Computed values

YSeO3F in P21/m
functional: r2SCAN+rVV10
formation enthalpy: -2.6 eV per atom

Au1 Hf1 Ta1 in P4/nmm
functional: r2SCAN
formation enthalpy: -0.4 eV per atom

C2 Nb1 Si1 W2 in Amm2
functional: MACE-MPA-0 (machine-learned potential)
formation enthalpy: 0.0 eV per atom

Ni3S2 in R32
functional: rSCAN
remark: doubtful: it includes the strain energy of another functional's geometry
formation enthalpy: -0.5 eV per atom
experiment: formation enthalpy -216.3 kJ/mol, or -0.4484 eV/atom (heazlewoodite, 298.15 K)